DFT results

VMn (Pm-3m), -2% biaxial strain in the (001) plane
functional: DFT (PBE)
calculated band gap: 0.00 eV

Ta4Nb2C3N3 (P-62m)
functional: DFT (r2SCAN)
calculated band gap: 0.00 eV